Within r2SCAN+D3(BJ), SiS$_{2}$ (P4$_{2}$/nmc) is found to have a calculated bandgap energy of 1.94 eV.